{"formula": "CsSi(P2O7)F", "sg": "P21", "xc": "r2SCAN meta-GGA", "elastic tensor component C46 [GPa]": 0.0}
{"formula": "Cu2HgSiSeS3", "sg": "Cm, #8", "xc": "r2SCAN meta-GGA", "elastic tensor component C44 [GPa]": 37.8, "elastic tensor component C55 [GPa]": 37.1, "elastic tensor component C66 [GPa]": 18.5, "elastic tensor component C15 [GPa]": -1.2, "elastic tensor component C25 [GPa]": -0.2, "elastic tensor component C35 [GPa]": -0.8}
{"formula": "ZnGa2SiAs4", "sg": "I-42m, #121", "xc": "r2SCAN meta-GGA", "elastic tensor component C11 [GPa]": 120, "elastic tensor component C12 [GPa]": 51.0, "elastic tensor component C13 [GPa]": 53.3, "elastic tensor component C33 [GPa]": 118, "elastic tensor component C44 [GPa]": 62.1, "elastic tensor component C66 [GPa]": 60.4}
{"formula": "antarcticite (CaCl2·6H2O)", "xc": "r2SCAN+rVV10 and r2SCAN", "elastic tensor component C11 [GPa]": 50.7, "elastic tensor component C12 [GPa]": 30.4, "elastic tensor component C13 [GPa]": 14.9, "elastic tensor component C33 [GPa]": 38.3, "elastic tensor component C44 [GPa]": 14.5, "elastic tensor component C14 [GPa]": -1.0}
{"formula": "Mg2ScNbO6", "sg": "R3, #146", "xc": "r2SCAN meta-GGA", "elastic tensor component C11 [GPa]": 305, "elastic tensor component C12 [GPa]": 127, "elastic tensor component C13 [GPa]": 98.2, "elastic tensor component C33 [GPa]": 270, "elastic tensor component C44 [GPa]": 87.9, "elastic tensor component C14 [GPa]": 9.4}
{"formula": "Li2CdSnS4", "sg": "Pmn21, #31", "xc": "r2SCAN meta-GGA", "elastic tensor component C44 [GPa]": 13.7, "elastic tensor component C55 [GPa]": 14.3, "elastic tensor component C66 [GPa]": 14.3}
{"formula": "Cu2ZnSiTe2S2", "sg": "C2, #5", "xc": "r2SCAN meta-GGA", "elastic tensor component C44 [GPa]": 43.0, "elastic tensor component C55 [GPa]": 30.3, "elastic tensor component C66 [GPa]": 45.2, "elastic tensor component C15 [GPa]": -13.0, "elastic tensor component C25 [GPa]": 2.3, "elastic tensor component C35 [GPa]": 10.7}
{"formula": "NaCaAlF6", "sg": "P321", "xc": "r2SCAN meta-GGA", "elastic tensor component C11 [GPa]": 97.0, "elastic tensor component C12 [GPa]": 44.5, "elastic tensor component C13 [GPa]": 54.7, "elastic tensor component C33 [GPa]": 88.6, "elastic tensor component C44 [GPa]": 33.4, "elastic tensor component C14 [GPa]": 4.7}
{"formula": "MgCdO2", "sg": "R3m", "xc": "r2SCAN meta-GGA", "elastic tensor component C11 [GPa]": 155, "elastic tensor component C12 [GPa]": 79.4, "elastic tensor component C13 [GPa]": 81.5, "elastic tensor component C33 [GPa]": 220, "elastic tensor component C44 [GPa]": 22.6, "elastic tensor component C14 [GPa]": -15.2}
{"formula": "AgZnInTe3", "sg": "Cm, #8", "xc": "r2SCAN+rVV10 and r2SCAN", "elastic tensor component C11 [GPa]": 79.5, "elastic tensor component C12 [GPa]": 29.3, "elastic tensor component C13 [GPa]": 34.3, "elastic tensor component C22 [GPa]": 71.0, "elastic tensor component C23 [GPa]": 37.5, "elastic tensor component C33 [GPa]": 68.2}
{"formula": "AuAsTe", "sg": "Pca21, #29", "xc": "r2SCAN+rVV10 and r2SCAN", "elastic tensor component C11 [GPa]": 29.9, "elastic tensor component C12 [GPa]": 20.6, "elastic tensor component C13 [GPa]": 30.5, "elastic tensor component C22 [GPa]": 149, "elastic tensor component C23 [GPa]": 24.3, "elastic tensor component C33 [GPa]": 121}
{"formula": "MnGaAlSe4", "sg": "I-4, #82", "xc": "r2SCAN+rVV10 and HSE06", "elastic tensor component C16 [GPa]": 2.0}
{"formula": "CuAuIn2S4", "sg": "Fmm2, #42", "xc": "r2SCAN meta-GGA", "elastic tensor component C11 [GPa]": 133, "elastic tensor component C12 [GPa]": 25.8, "elastic tensor component C13 [GPa]": 46.2, "elastic tensor component C22 [GPa]": 75.0, "elastic tensor component C23 [GPa]": 39.5, "elastic tensor component C33 [GPa]": 67.8}
{"formula": "WSe2 (tungsten(IV) selenide)", "sg": "P63mc, #186", "xc": "r2SCAN+rVV10 and r2SCAN", "elastic tensor component C11 [GPa]": 201, "elastic tensor component C12 [GPa]": 44.0, "elastic tensor component C13 [GPa]": 13.5, "elastic tensor component C33 [GPa]": 40.7, "elastic tensor component C44 [GPa]": 9.7}
{"formula": "Ca4Al2Si2O11", "sg": "C2", "xc": "r2SCAN meta-GGA", "elastic tensor component C46 [GPa]": -21.4}
{"formula": "Zr2Ni2AlBi", "sg": "I-42d, #122", "xc": "r2SCAN meta-GGA", "elastic tensor component C11 [GPa]": 241, "elastic tensor component C12 [GPa]": 68.1, "elastic tensor component C13 [GPa]": 65.2, "elastic tensor component C33 [GPa]": 235, "elastic tensor component C44 [GPa]": 67.9, "elastic tensor component C66 [GPa]": 68.0}
{"formula": "EuHgSnS4", "sg": "Ama2", "xc": "PBEsol+U", "elastic tensor component C11 [GPa]": 60.3, "elastic tensor component C12 [GPa]": 23.0, "elastic tensor component C13 [GPa]": 27.2, "elastic tensor component C22 [GPa]": 55.1, "elastic tensor component C23 [GPa]": 25.2, "elastic tensor component C33 [GPa]": 96.2}
{"formula": "CaTeO3 (calcium tellurite)", "sg": "P21, #4", "xc": "r2SCAN meta-GGA", "elastic tensor component C44 [GPa]": 22.7, "elastic tensor component C55 [GPa]": 18.6, "elastic tensor component C66 [GPa]": 16.0, "elastic tensor component C15 [GPa]": -3.9, "elastic tensor component C25 [GPa]": 5.4, "elastic tensor component C35 [GPa]": -9.9}
{"formula": "GaPO4", "sg": "C2221", "xc": "r2SCAN meta-GGA", "elastic tensor component C11 [GPa]": 38.6, "elastic tensor component C12 [GPa]": 14.9, "elastic tensor component C13 [GPa]": 5.9, "elastic tensor component C22 [GPa]": 40.2, "elastic tensor component C23 [GPa]": 6.4, "elastic tensor component C33 [GPa]": 38.8}
{"formula": "La11Y5O24", "sg": "C2, #5", "xc": "r2SCAN meta-GGA", "elastic tensor component C44 [GPa]": 55.1, "elastic tensor component C55 [GPa]": 39.8, "elastic tensor component C66 [GPa]": 50.1, "elastic tensor component C15 [GPa]": 0.5, "elastic tensor component C25 [GPa]": 0.2, "elastic tensor component C35 [GPa]": 0.5}
{"formula": "lecontite (NH4NaSO4·2H2O)", "xc": "r2SCAN+rVV10 and r2SCAN", "elastic tensor component C44 [GPa]": 9.5, "elastic tensor component C55 [GPa]": 7.1, "elastic tensor component C66 [GPa]": 9.5}
{"formula": "La6FeSn2S14", "sg": "P3, #143", "xc": "r2SCAN and HSE06", "elastic tensor component C11 [GPa]": 93.4, "elastic tensor component C12 [GPa]": 43.3, "elastic tensor component C13 [GPa]": 47.8, "elastic tensor component C33 [GPa]": 68.3, "elastic tensor component C44 [GPa]": 34.5, "elastic tensor component C14 [GPa]": 2.6}
{"formula": "AsPO5", "sg": "P212121, #19", "xc": "r2SCAN meta-GGA", "elastic tensor component C11 [GPa]": 289, "elastic tensor component C12 [GPa]": 66.3, "elastic tensor component C13 [GPa]": 90.6, "elastic tensor component C22 [GPa]": 128, "elastic tensor component C23 [GPa]": 101, "elastic tensor component C33 [GPa]": 207}
{"formula": "CaMgTi2O6", "sg": "R3", "xc": "r2SCAN meta-GGA", "elastic tensor component C15 [GPa]": 17.0}
{"formula": "Cu2CdSiSe3S", "sg": "Cm", "xc": "r2SCAN meta-GGA", "elastic tensor component C46 [GPa]": -0.6}
{"formula": "Ag3NSeO3", "sg": "R3c, #161", "xc": "r2SCAN meta-GGA", "elastic tensor component C11 [GPa]": 80.2, "elastic tensor component C12 [GPa]": 52.0, "elastic tensor component C13 [GPa]": 42.2, "elastic tensor component C33 [GPa]": 64.6, "elastic tensor component C44 [GPa]": 10.4, "elastic tensor component C14 [GPa]": 7.6}
{"formula": "chalcopyrite CuAlSe2", "sg": "I-42d", "xc": "r2SCAN meta-GGA", "elastic tensor component C11 [GPa]": 97.9, "elastic tensor component C12 [GPa]": 57.2, "elastic tensor component C13 [GPa]": 60.0, "elastic tensor component C33 [GPa]": 100, "elastic tensor component C44 [GPa]": 43.3, "elastic tensor component C66 [GPa]": 42.4}
{"formula": "Ba2BiAlSe5", "sg": "Cmc21, #36", "xc": "r2SCAN+rVV10 and r2SCAN", "elastic tensor component C11 [GPa]": 84.5, "elastic tensor component C12 [GPa]": 26.2, "elastic tensor component C13 [GPa]": 33.0, "elastic tensor component C22 [GPa]": 57.1, "elastic tensor component C23 [GPa]": 31.6, "elastic tensor component C33 [GPa]": 53.7}
{"formula": "HP3-silicon(IV) sulfide", "xc": "r2SCAN meta-GGA", "elastic tensor component C11 [GPa]": 59.0, "elastic tensor component C12 [GPa]": -2.4, "elastic tensor component C13 [GPa]": 29.2, "elastic tensor component C33 [GPa]": 55.0, "elastic tensor component C44 [GPa]": 36.3, "elastic tensor component C66 [GPa]": 17.4}
{"formula": "WO2(SeO3)", "sg": "Cc, #9", "xc": "r2SCAN meta-GGA", "elastic tensor component C44 [GPa]": 43.3, "elastic tensor component C55 [GPa]": 48.9, "elastic tensor component C66 [GPa]": 21.2, "elastic tensor component C15 [GPa]": 10.9, "elastic tensor component C25 [GPa]": -9.2, "elastic tensor component C35 [GPa]": -34.4}
{"formula": "Cu2InGaTe2Se2", "sg": "C2, #5", "xc": "r2SCAN+rVV10 and r2SCAN", "elastic tensor component C46 [GPa]": -0.5}
{"formula": "MgInGaSe4", "sg": "I-4", "xc": "r2SCAN+rVV10 and r2SCAN", "elastic tensor component C11 [GPa]": 52.0, "elastic tensor component C12 [GPa]": 30.4, "elastic tensor component C13 [GPa]": 29.6, "elastic tensor component C33 [GPa]": 53.0, "elastic tensor component C44 [GPa]": 27.8, "elastic tensor component C66 [GPa]": 29.0}